Computed values

B2 HfOs | r²SCAN | modulus of rigidity: 131 GPa | tensile modulus: 332 GPa